First-principles data

Q: What does r2SCAN+SOC give for CaHSBr(11-20) in P6_3mc (6.5 Å thin film)?
A: The electron affinity is 1.74 eV.

Task: estimate the HSE06 result for InAl4As3Sb2(100) in C2 (9.4 Å thin film).
Answer: electron affinity 4.10 eV

Task: estimate the PBEsol result for the (11-20) surface of Cs5CuBi2 in R-3m (12.9 Å film).
Answer: electron affinity 1.85 eV

Task: estimate the HSE06@PBE result for InAlPSb(11-20) in P3m1 (8.5 Å thin film).
Answer: electron affinity 3.60 eV